We ran SevenNet-l3i5+D3(BJ) (machine-learned potential) on In₂AlTe₃ (indium aluminum telluride) in C2/m, monoclinic and found that its formation energy per atom is -0.28 eV atom⁻¹.
We ran HSE06 on Pt₅NiGe₄ (platinum nickel germanide) in Amm2, orthorhombic (remark: doubtful: it includes the strain energy of another functional's geometry) and found that its formation energy per atom is -0.53 eV atom⁻¹.
When Ca₂Sr₆NiPd intermetallic in Amm2, orthorhombic is calculated with r2SCAN (remark: doubtful: it includes the strain energy of another functional's geometry), the formation energy per atom is -0.12 eV atom⁻¹.
We ran r²SCAN+SOC on TaPt₂ intermetallic in Immm, orthorhombic and found that its formation energy per atom is -0.77 eV atom⁻¹.
When Sc₂MoSi₂ (scandium molybdenum silicide) in P4/mbm, tetragonal is calculated with r²SCAN+SOC (remark: doubtful: it includes the strain energy of another functional's geometry), the formation energy per atom is -0.70 eV atom⁻¹.
When Ag4In4Se5S3 in P1 is calculated with PBEsol, the formation energy per atom is -0.39 eV atom⁻¹.
We ran HSE06 on TaVMo intermetallic in P4/nmm, tetragonal (remark: doubtful: it includes the strain energy of another functional's geometry) and found that its formation energy per atom is -0.09 eV atom⁻¹.
We ran SG4 on BiSnSbTe₄ in P2/m, monoclinic (remark: doubtful: it includes the strain energy of another functional's geometry) and found that its formation energy per atom is -0.20 eV atom⁻¹.
We ran r2SCAN on Ti₃GaAl₂ intermetallic in C2/m, monoclinic and found that its formation energy per atom is -0.48 eV atom⁻¹.
When In₂SeS₄ in C2/m, monoclinic is calculated with r²SCAN+D4 (remark: doubtful: it includes the strain energy of another functional's geometry), the formation energy per atom is -0.46 eV atom⁻¹.
When Ti₆CoS₂ (titanium cobalt sulfide) in P-62m, hexagonal is calculated with MACE-MPA-0 (machine-learned potential), the formation energy per atom is -0.79 eV atom⁻¹.
We ran r2SCAN on Ba4Ca4Zn3Cd in Cm and found that its formation energy per atom is -0.16 eV atom⁻¹.
When SrCoSi (strontium cobalt silicide) in P4/nmm, tetragonal is calculated with LDA (remark: doubtful: it includes the strain energy of another functional's geometry), the formation energy per atom is -0.53 eV atom⁻¹.
When HfSnPtSe6 in Cm is calculated with MACE-MPA-0+D3(BJ) (machine-learned potential), the formation energy per atom is -0.69 eV atom⁻¹.
We ran PBEsol on Fe₄Co₃PtNi₂ intermetallic in Amm2, orthorhombic and found that its formation energy per atom is -0.03 eV atom⁻¹.
When SrCuBiSe3 in P21/m is calculated with HSE06, the formation energy per atom is -0.98 eV atom⁻¹.
We ran SevenNet-0 (machine-learned potential) on Sr₃Al₂SnO₉ (strontium aluminum tin oxide) in P-3m1, trigonal and found that its formation energy per atom is -2.50 eV atom⁻¹.
We ran SevenNet-l3i5 (machine-learned potential) on Nb₅WGa₂ intermetallic in P-4m2, tetragonal and found that its formation energy per atom is -0.18 eV atom⁻¹.
When LaO₃ (lanthanum oxide) in Cmcm, orthorhombic is calculated with HSE06 (remark: doubtful: it includes the strain energy of another functional's geometry), the formation energy per atom is -2.05 eV atom⁻¹.
When Mg4La4ZnCd3In4 in P-43m is calculated with r2SCAN, the formation energy per atom is -0.44 eV atom⁻¹.
We ran rVV10 on Mo₂W₃S₆Se₄ in Cm, monoclinic and found that its formation energy per atom is -0.76 eV atom⁻¹.
We ran optB86b-vdW on Sr2MnPt3Si4 in P-4m2 and found that its formation energy per atom is -0.78 eV atom⁻¹.
When MgPdO₃ (magnesium palladium oxide) in R-3, rhombohedral is calculated with r2SCAN, the formation energy per atom is -1.56 eV atom⁻¹.
When a freestanding sheet of vanadia in P2₁/c, monoclinic (1 layer) is calculated with HSE06+D3(BJ) (remark: doubtful: it includes the strain energy of another functional's geometry), the formation energy per atom is -2.13 eV atom⁻¹.